{"compound": "amorphous HfO2 on monolayer WSe2", "system": "W atom (bonded to 1 H at 1.69 Å and 5 Se at 2.51 to 2.54 Å; bonded to the added H; 3.1 Å into the monolayer WSe2 from the other interface) at a Se vacancy with added 2 H (charge 0; 2.0 Å into the monolayer WSe2 from the interface) in a stack", "method": "r²SCAN ΔSCF on HSE06+D3(BJ) geometries", "remark": "atoms' shifts narrowly missed their lab check; one small model of the interface", "W 4f binding-energy shift relative to the defect-free monolayer WSe2 mean line [eV]": -0.29}
{"compound": "monoclinic HfO2(010) between W(110) electrodes with 5.6 more O per nm²", "system": "W atom (bonded to 1 H at 1.90 Å, 1 O at 2.30 Å and 7 W at 2.63 to 3.12 Å; bonded to the added H; in the electrode's outer plane) at interstitial H (1.3 Å outside the electrode's outer plane) in a stack", "method": "r²SCAN ΔSCF", "remark": "atoms' shifts narrowly missed their lab check; one small model of the interface", "ΔBE (W 4f, same atom, with defect minus without) [eV]": 0.13}